Simulation summary

NaCuAsO4 (space group P2_1/c); hybrid DFT (HSE06); theoretical bandgap energy 3.82 eV
Na2TbWO4(PO4) (space group Ibca); hybrid DFT (HSE06) (remark: 4f levels left out); theoretical bandgap energy 6.45 eV